With r²SCAN, we obtain for ScZrAuIn in P4mm a N(E_F) with SOC of 0.74 per eV per atom. With r²SCAN, we obtain for PdSbS in Pca21 an average net Bader charge per Pd atom of -0.07 e, an average net Bader charge per Sb atom of 0.74 e and an average net Bader charge per S atom of -0.67 e. With r²SCAN+rVV10, we obtain for CuBi in Pmma an E_form of 0.08 eV per atom. Calculations on Ca2Pd6ZnB in R-3m with r²SCAN yield a magnitude of C_Q(Pd) of 134 MHz, a frequency of the uppermost Pd NQR line of 40.1 MHz, a principal EFG component V_zz at the Zn site of -7.66 ×10²¹ V/m², an EFG asymmetry parameter η at the Zn site of 0.00, a magnitude of C_Q(Zn) of 22.6 MHz and a frequency of the uppermost Zn NQR line of 6.78 MHz. With r²SCAN, we obtain for Ca2PtAu2 in C2/m an abs. cross section per particle volume (small sphere in water, 400–700 nm) of 20 μm²/μm³ and an abs. cross section per particle volume (small sphere in water, 700–1350 nm) of 8.4 μm²/μm³. With r²SCAN+rVV10, we obtain for C4H12Cl4FeN in Pma2 a formation energy relative to the convex hull of 70 meV/atom, an atomization energy per atom of 3.81 eV per atom and a mass density of 1.65 g/cm³. With r²SCAN+U, we obtain for NiMnO2(OH) in Cmc21 a conduction-band density-of-states effective mass of 2.3 m0, an electron effective density of states (Nc) at 300 K of 9e+19 cm^-3, an energy of the next same-spin conduction band above the lowest conduction band of 0.03 eV, a valence-band hole effective mass of 2.7 m0, a density of states effective mass of holes of 6.3 m0 and a valence-band effective DOS at 300 K of 4e+20 cm^-3. Calculations on Ca2TmPaO6 in R3 with r²SCAN yield a hole effective mass in the ab plane of 2.0 m0 and an effective mass of holes in the c direction of 2.2 m0. With r²SCAN, we obtain for Ba2Sr6IrPd in Fm-3m an atomic volume of 45.4 Å^3/atom. With r²SCAN, we obtain for Cr2MnFe in F-43m a mean Bader basin volume V_Bader of Cr of 12.2 Å^3, a mean Bader basin volume V_Bader of Mn of 12.2 Å^3 and a mean Bader basin volume V_Bader of Fe of 13.8 Å^3. Calculations on CaYO(BO3) in Pnma with r²SCAN shifted to the HSE06 gap yield a n (E ∥ a, λ = 589 nm) of 1.76, a b-axis refractive index at 589 nm of 1.74 and a refractive index at 589 nm for light polarized along c of 1.77. Calculations on YVNi2Sn2 in Pmn21 with r²SCAN yield a b-axis hole effective mass of 0.90 m0, an effective mass of holes in the c direction of 1.6 m0 and an a-axis hole effective mass of 4.8 m0. With r²SCAN, we obtain for LaInO3 in Imma a principal EFG component V_zz at the La site of -16.9 ×10²¹ V/m², an EFG asymmetry parameter η at the La site of 0.69, a magnitude of C_Q(La) of 84.4 MHz, a frequency of the uppermost La NQR line of 17.2 MHz, a principal EFG component V_zz at the In site of 3.92 ×10²¹ V/m² and an EFG asymmetry parameter η at the In site of 0.95. With r²SCAN+U, we obtain for Mn2CrTi3(PO4)6 in R3 an E_form of -2.70 eV per atom. With r²SCAN, we obtain for K2Ni2HfSe4 in P-1 a largest sphere-integrated spin magnetic moment of 0.85 μ_B. Calculations on Na3VSiO4(BO3) in P21/m with HSE06 yield a calculated VBM–CBM gap of 3.10 eV. With r²SCAN, we obtain for Ca2Ge3O8 in C2/m a minimum Ge–O interatomic distance of 1.87 Å and a minimum Ca–O interatomic distance of 2.27 Å. Calculations on monoclinic WO3 in P21/c with r²SCAN yield an effective electron mass in the a direction of 0.28 m0, a m_e* along b of 0.35 m0 and a m_e* (⊥ ab) of 47 m0. Experiment gives it an electron mass of 0.9 m_e (298 K, approximate value). With r²SCAN+rVV10, we obtain for InF in Pbcm a 5s orbital population per In atom (occupied states) of 1.5, a centre of gravity of the occupied In 5s states with respect to the top of the valence band of -3.31 eV, a 5p orbital population per In atom (occupied states) of 0.8, a centre of gravity of the occupied In 5p states with respect to the top of the valence band of -4.45 eV, a 2p orbital population per F atom (occupied states) of 5.5 and a centre of gravity of the occupied F 2p states with respect to the top of the valence band of -5.98 eV. With r²SCAN, we obtain for PdAgAl2 in P4/mmm a ρ × λ (worst axis) of 13.0 ×10⁻¹⁶ Ω m². Calculations on PdPtAu2 in P4/mmm with r²SCAN yield a calculated band-gap energy (incl. SOC) of 0.00 eV. Calculations on Lu6MoSb2 in P-62m with r²SCAN+rVV10 yield a minimum Lu–Mo interatomic distance of 2.84 Å and a minimum Lu–Sb interatomic distance of 3.07 Å. Calculations on K3Ce3PuS8 in R-3m with r²SCAN+rVV10 yield a 5f orbital population per Pu atom (occupied states) of 5.2, a band center ε_5f − E_F of occupied Pu states of -1.05 eV, a 3p orbital population per S atom (occupied states) of 4.7 and a band center ε_3p − E_F of occupied S states of -2.63 eV. Calculations on Sr2ScPt3As4 in P-4m2 with r²SCAN yield an E_form of -1.04 eV per atom.